At the rev-vdW-DF2 level, the reaction Ru(Me-amd)2* + H* → Ru(Me-amd)* + HMe-amd* on Ru(10-11) (HMe-amd: N,N'-dimethylacetamidine, Me-amd: N,N'-dimethylacetamidinate) (remark: this method puts whole depositions too far uphill) shows a reaction energy (each species adsorbed separately) of 0.53 eV.